{"compound": "Fe2Al", "space_group": "I41/amd", "system": "(001) surface, 16.7 Å film", "method": "PBEsol+SOC", "E_vac − E_F [eV]": 4.45}
{"compound": "Ag₈Cu", "system": "(100)-oriented film, ≈9-Å-thick layer, film plane {731} in the underlying cubic frame, outermost Ag exchanged for Au", "method": "r²SCAN", "E_vac − E_F [eV]": 4.50}
{"compound": "BaRh₂Sb", "space_group": "R3̄m, No. 166", "system": "(101̄0) facet, film thickness 5.2 Å", "method": "GGA-PBEsol", "E_vac − E_F [eV]": 2.75}
{"compound": "V2GaC", "space_group": "P63/mmc", "system": "(10-10) surface, 12.6 Å film", "method": "GGA-PBEsol", "E_vac − E_F [eV]": 3.99}